DFT results

gas-phase reaction AlH2Et → AlH + C2H6 / transition-state theory on PBE0-D3(BJ) (remark: not checked against measurements) / log10 of the high-pressure rate constant in s⁻¹ (200 °C): -12.8 / log10 of the high-pressure rate constant in s⁻¹ (300 °C): -8.4 / log10 of the high-pressure rate constant in s⁻¹ (400 °C): -5.2
gas-phase reaction ZnCl(NHEt) → ZnHCl + HN=CHMe / transition-state theory on r2SCAN-D4//PBE0-D3(BJ) (remark: not checked against measurements) / log10 of the high-pressure rate constant in s⁻¹ (200 °C): -5.0 / log10 of the high-pressure rate constant in s⁻¹ (300 °C): -1.9 / log10 of the high-pressure rate constant in s⁻¹ (400 °C): 0.4
gas-phase reaction BMe2(OEt) → BMe2(OH) + C2H4 / transition-state theory on ωB97M-V//PBE0-D3(BJ) (remark: not checked against measurements) / log10 of the high-pressure rate constant in s⁻¹ (200 °C): -16.2 / log10 of the high-pressure rate constant in s⁻¹ (300 °C): -11.0 / log10 of the high-pressure rate constant in s⁻¹ (400 °C): -7.3
the gas-phase reaction Zr(nPr)4 → ZrH(nPr)3 + propene / transition-state theory on ωB97M(2)//ωB97M-V (remark: not checked against measurements; the saddle lies below the separated products) / log10 of the high-pressure rate constant in s⁻¹ (200 °C): 1.6 / log10 of the high-pressure rate constant in s⁻¹ (300 °C): 3.5 / log10 of the high-pressure rate constant in s⁻¹ (400 °C): 4.9
gas-phase reaction NbHF4 → NbF3 + HF / transition-state theory on ωB97M-V//PBE0-D3(BJ) (remark: not checked against measurements; the products need a change of spin) / log10 of the high-pressure rate constant in s⁻¹ (200 °C): -10.6 / log10 of the high-pressure rate constant in s⁻¹ (300 °C): -6.3 / log10 of the high-pressure rate constant in s⁻¹ (400 °C): -3.3
the gas-phase reaction PH2(NHtBu) → PH + tBuNH2 / transition-state theory on CCSD(T)//PBE0-D3(BJ) (remark: not checked against measurements; the products need a change of spin) / log10 of the high-pressure rate constant in s⁻¹ (200 °C): -12.0 / log10 of the high-pressure rate constant in s⁻¹ (300 °C): -7.6 / log10 of the high-pressure rate constant in s⁻¹ (400 °C): -4.5
gas-phase reaction SrEt2 → SrHEt + C2H4 / transition-state theory on ωB97M-V//PBE0-D3(BJ) (remark: not checked against measurements; the saddle lies below the separated products) / log10 of the high-pressure rate constant in s⁻¹ (200 °C): 4.2 / log10 of the high-pressure rate constant in s⁻¹ (300 °C): 5.8 / log10 of the high-pressure rate constant in s⁻¹ (400 °C): 6.9
gas-phase reaction GeH3(OEt) → GeH2 + EtOH / transition-state theory on ωB97M-V//PBE0-D3(BJ) (remark: not checked against measurements) / log10 of the high-pressure rate constant in s⁻¹ (200 °C): -12.5 / log10 of the high-pressure rate constant in s⁻¹ (300 °C): -7.9 / log10 of the high-pressure rate constant in s⁻¹ (400 °C): -4.7
the gas-phase reaction Ti(NMe2)3(NiPr2) → TiH(NMe2)3 + iPrN=CMe2 / transition-state theory on ωB97M-V//PBE0-D3(BJ) (remark: not checked against measurements) / log10 of the high-pressure rate constant in s⁻¹ (200 °C): -6.6 / log10 of the high-pressure rate constant in s⁻¹ (300 °C): -3.1 / log10 of the high-pressure rate constant in s⁻¹ (400 °C): -0.7
gas-phase reaction TiCl3(NEt2) → TiHCl3 + EtN=CHMe / transition-state theory on PBE0-D3(BJ) (remark: not checked against measurements; the saddle lies below the separated products) / log10 of the high-pressure rate constant in s⁻¹ (200 °C): -9.1 / log10 of the high-pressure rate constant in s⁻¹ (300 °C): -5.2 / log10 of the high-pressure rate constant in s⁻¹ (400 °C): -2.4
the gas-phase reaction Hf(nPr)(NMe2)3 → HfH(NMe2)3 + propene / transition-state theory on ωB97M-V//PBE0-D3(BJ) (remark: not checked against measurements) / log10 of the high-pressure rate constant in s⁻¹ (200 °C): -2.5 / log10 of the high-pressure rate constant in s⁻¹ (300 °C): 0.3 / log10 of the high-pressure rate constant in s⁻¹ (400 °C): 2.2
gas-phase reaction SiH3(OEt) → SiH3(OH) + C2H4 / transition-state theory on PBE0-D3(BJ) (remark: not checked against measurements) / log10 of the high-pressure rate constant in s⁻¹ (200 °C): -15.0 / log10 of the high-pressure rate constant in s⁻¹ (300 °C): -10.0 / log10 of the high-pressure rate constant in s⁻¹ (400 °C): -6.4